First-principles data

hydroxyl-terminated α-Al2O3(0001) at a bridging OH coverage of 15.3 nm⁻², Al atom (bonded to Cl, and to O of the surface) of intact adsorbed AlCl, adsorbate coverage of 0.73 per nm²
functional: r²SCAN ΔSCF on r²SCAN+rVV10 geometries
remark: its lab check passed, but had no case like this; partly dissociated, with a bond stretched by over 18%; its calibration, in a metal, may not carry over
BE(Al 2p3/2) relative to E_vac of the surface prior to adsorption (single-line experimental calibration): 77.51 eV